Simulation summary

Q: What does GGA-PBE give for hexagonal LaBeSi [P6̄m2, #187]?
A: The crystallographic density Dx is 4.81 g/cm3, the formation energy ΔEcp relative to the most competing phases is -26 meV/atom, the cohesive energy of the solid is 4.72 eV/atom and the density of states at the Fermi energy is 0.74 per eV per atom.

Q: What does r²SCAN+rVV10 give for cubic Tl₃AsS₄ [I4̄3m, #217]?
A: The crystallographic density Dx is 6.20 g/cm3, the formation energy ΔEcp relative to the most competing phases is 45 meV/atom and the cohesive energy of the solid is 3.13 eV/atom.
In the lab, Tl3AsS4 (Pnma) shows a density of 6.2 g/cm³.

Q: What does r²SCAN give for Ba2TiO4 [C2/m]?
A: The crystallographic density Dx is 5.18 g/cm3, the formation energy ΔEcp relative to the most competing phases is 11 meV/atom and the cohesive energy of the solid is 6.15 eV/atom.
Experimentally, Ba2TiO4 (P21/c) has a density of 5.3 g/cm³ (pycnometric).

Task: estimate the HSE result for trigonal Cu₃BrCl₂ [P3m1, #156].
Answer: calculated band-gap energy 2.3 eV

Q: What does HSE give for α-Sr3(PO4)2 [R-3m]?
A: The calculated minimum direct energy gap is 7.57 eV, the crystallographic density Dx is 4.49 g/cm3 and the formation energy ΔEcp relative to the most competing phases is -27 meV/atom.
When it is measured, the density is 4.53 g/cm³ (trigonal).

Q: What does r²SCAN give for Gd3Al2CN3 [R3m]?
A: The crystallographic density Dx is 7.66 g/cm3, the formation energy ΔEcp relative to the most competing phases is 186 meV/atom, the cohesive energy of the solid is 5.71 eV/atom and the density of states at the Fermi energy is 0.19 per eV per atom.

Q: What does r²SCAN+U with spin-orbit coupling give for LiNbO3-type MnTiO₃?
A: The angle of spin canting is 0.07 deg and the weak ferromagnetic moment per magnetic atom is 0.006 μB.

Q: What does GGA-PBE give for hexagonal SrCaSn [P6̄2m, #189]?
A: The net magnetization is 0.0 μB per atom.